With r2SCAN, we obtain for Y2CoSb (space group P21/m) an Y-projected spin moment magnitude from a calculation with spin-orbit coupling of 0.17 μB and a Co-projected spin moment magnitude from a calculation with spin-orbit coupling of 1.60 μB. Calculations on Cr2PdAu6 (space group C2/m) with r2SCAN yield a Cr-projected spin moment magnitude from a calculation with spin-orbit coupling of 3.70 μB. Calculations on MnAu5 (space group P4/mmm) with r2SCAN yield a Mn-projected spin moment magnitude from a calculation with spin-orbit coupling of 4.12 μB and a total spin magnetic moment with spin-orbit coupling of 4.18 μB per formula unit. With r²SCAN+U, we obtain for Ca2FeNpO6 (space group P-1) a Fe-projected spin moment magnitude from a calculation with spin-orbit coupling of 3.34 μB, a Np-projected spin moment magnitude from a calculation with spin-orbit coupling of 1.04 μB and a total spin magnetic moment with spin-orbit coupling of 4.94 μB per formula unit. With r²SCAN+rVV10, we obtain for RbPaCl5 (space group C2/c) a Pa-projected spin moment magnitude from a calculation with spin-orbit coupling of 0.84 μB. With r2SCAN, we obtain for CoRh6Pt (space group P4/mmm) a Co-projected spin moment magnitude from a calculation with spin-orbit coupling of 2.28 μB. Calculations on MnTa4Se8 (space group F-43m) with r2SCAN yield a Mn-projected spin moment magnitude from a calculation with spin-orbit coupling of 4.19 μB. With r²SCAN+U, we obtain for Cu2UO2(PO4)2 (space group C2/m) a Cu-projected spin moment magnitude from a calculation with spin-orbit coupling of 0.75 μB. With r2SCAN, we obtain for Ca2FePt4Ge3 (space group P-4m2) a Fe-projected spin moment magnitude from a calculation with spin-orbit coupling of 3.16 μB and a total spin magnetic moment with spin-orbit coupling of 2.94 μB per formula unit. With r2SCAN, we obtain for Bi4Ru2O11 (space group P-1) a Ru-projected spin moment magnitude from a calculation with spin-orbit coupling of 1.23 μB. Calculations on C2H12F6N2O6P2U2 (space group P-1) with r²SCAN+rVV10 yield a U-projected spin moment magnitude from a calculation with spin-orbit coupling of 1.57 μB and a total spin magnetic moment with spin-orbit coupling of 1.91 μB per formula unit. Calculations on Ba3Pt2O9 (space group R-3c) with r2SCAN yield a Pt-projected spin moment magnitude from a calculation with spin-orbit coupling of 0.41 μB and a total spin magnetic moment with spin-orbit coupling of 3.66 μB per formula unit. With r2SCAN, we obtain for TiCoPdSn (space group F-43m) a Co-projected spin moment magnitude from a calculation with spin-orbit coupling of 1.64 μB. Calculations on Ta3Fe3N (space group Fd-3m) with r2SCAN yield a Fe-projected spin moment magnitude from a calculation with spin-orbit coupling of 2.64 μB and a total spin magnetic moment with spin-orbit coupling of 7.00 μB per formula unit. With r2SCAN, we obtain for KHgBe2F8 (space group C2/m) a Hg-projected spin moment magnitude from a calculation with spin-orbit coupling of 0.30 μB. With r²SCAN+rVV10, we obtain for YTe (space group P63/mmc) an Y-projected spin moment magnitude from a calculation with spin-orbit coupling of 0.24 μB. With r2SCAN, we obtain for Li3Ce2US6 (space group C2/m) a Ce-projected spin moment magnitude from a calculation with spin-orbit coupling of 1.00 μB and a U-projected spin moment magnitude from a calculation with spin-orbit coupling of 2.33 μB. With r2SCAN, we obtain for VIr7 (space group Fm-3m) a V-projected spin moment magnitude from a calculation with spin-orbit coupling of 0.72 μB and a total spin magnetic moment with spin-orbit coupling of 0.40 μB per formula unit. With r2SCAN, we obtain for Pd12Pt3Zn (space group P4/mmm) a Pd-projected spin moment magnitude from a calculation with spin-orbit coupling of 0.14 μB, a Pt-projected spin moment magnitude from a calculation with spin-orbit coupling of 0.14 μB and a total spin magnetic moment with spin-orbit coupling of 2.03 μB per formula unit. Calculations on Ba3CePu2O9 (space group P-3m1) with r2SCAN yield a Pu-projected spin moment magnitude from a calculation with spin-orbit coupling of 3.31 μB. Calculations on PaNbMoO6 (space group P-31c) with r²SCAN+U yield a Pa-projected spin moment magnitude from a calculation with spin-orbit coupling of 0.14 μB, a Nb-projected spin moment magnitude from a calculation with spin-orbit coupling of 0.34 μB and a Mo-projected spin moment magnitude from a calculation with spin-orbit coupling of 1.82 μB. With r²SCAN+rVV10, we obtain for Cu2NpBr6 (space group P21/c) a Np-projected spin moment magnitude from a calculation with spin-orbit coupling of 2.88 μB. With r2SCAN, we obtain for Am2(CO3)2(C2O4)·2H2O (space group Amm2) an Am-projected spin moment magnitude from a calculation with spin-orbit coupling of 5.40 μB and a total spin magnetic moment with spin-orbit coupling of 5.84 μB per formula unit. Calculations on Eu2RhIrSn4 (space group Amm2) with r2SCAN yield a Eu-projected spin moment magnitude from a calculation with spin-orbit coupling of 6.74 μB and a total spin magnetic moment with spin-orbit coupling of 13.73 μB per formula unit. With r²SCAN+U, we obtain for RbKNp2Cl8 (space group P-1) a Np-projected spin moment magnitude from a calculation with spin-orbit coupling of 3.55 μB and a total spin magnetic moment with spin-orbit coupling of 7.76 μB per formula unit. With r2SCAN, we obtain for UIr3B2 (space group P6/mmm) a U-projected spin moment magnitude from a calculation with spin-orbit coupling of 1.92 μB. Calculations on Mn2Au6Ga (space group P42/mnm) with r2SCAN yield a Mn-projected spin moment magnitude from a calculation with spin-orbit coupling of 4.20 μB and a total spin magnetic moment with spin-orbit coupling of 8.48 μB per formula unit. With r2SCAN, we obtain for Rb2ReF7 (space group C2/c) a Re-projected spin moment magnitude from a calculation with spin-orbit coupling of 0.96 μB. Calculations on Cs3Pu2Cl8 (space group P-1) with r²SCAN+rVV10 yield a Pu-projected spin moment magnitude from a calculation with spin-orbit coupling of 4.92 μB and a total spin magnetic moment with spin-orbit coupling of 10.73 μB per formula unit. With r2SCAN, we obtain for YbTe3O8 (space group P-1) an Yb-projected spin moment magnitude from a calculation with spin-orbit coupling of 0.46 μB. With r2SCAN, we obtain for Cs3Ca2PuO6 (space group C2/m) a Pu-projected spin moment magnitude from a calculation with spin-orbit coupling of 2.70 μB and a total spin magnetic moment with spin-orbit coupling of 2.85 μB per formula unit. Calculations on HgMn5Cl12 (space group C2/m) with r²SCAN+U+rVV10 yield a Mn-projected spin moment magnitude from a calculation with spin-orbit coupling of 4.51 μB and a total spin magnetic moment with spin-orbit coupling of 5.00 μB per formula unit.